hybrid DFT (HSE06) gives Ca at the Y position (Ca_Y) in cubic YMnNi4 (F-43m) (1 in 4) a N(E) within ~0.4 eV of E_F of 0.408 states/eV per atom, a spin polarization around the Fermi energy of -46.19 %, a total magnetic moment per cell of 23.79 μB and a largest local spin magnetic moment μ_spin of 4.421 μB.
DFT (r2SCAN) gives monoclinic Ti3MoSi4 (Pm) a N(E) within ~0.4 eV of E_F of 0.546 states/eV per atom.
HSEsol gives hexagonal Hf3Zr7Ga3Sb3 (P-62m) a N(E) within ~0.4 eV of E_F of 0.434 states/eV per atom.
DFT (PBEsol) predicts that Co at the Ni position (Co_Ni) (next to 4 Ni and 8 Pt) in monoclinic NiPt (C2/m) (1 in 16) (remark: doubtful: it relaxed to a cell whose proportions differ from the given one's by over 8%) has a N(E) within ~0.4 eV of E_F of 1.456 states/eV per atom, a spin polarization around the Fermi energy of -40.23 %, a total magnetic moment per cell of 16.92 μB and a largest local spin magnetic moment μ_spin of 1.972 μB.
DFT (PBEsol) gives La at the W position (La_W) in hexagonal WAl5 (P6322) (12.5% La) a N(E) within ~0.4 eV of E_F of 0.310 states/eV per atom.
WC gives monoclinic BaSbAsP (C2) a N(E) within ~0.4 eV of E_F of 0.153 states/eV per atom.
DFT (r2SCAN) gives a neutral C interstitial defect (C_i) in trigonal Hf6VSb2 (P31m) (27-atom cell) a N(E) within ~0.4 eV of E_F of 0.676 states/eV per atom.
DFT (PBEsol) gives tetragonal Sr2InRh3Sn4 (P-4m2) a N(E) within ~0.4 eV of E_F of 0.595 states/eV per atom.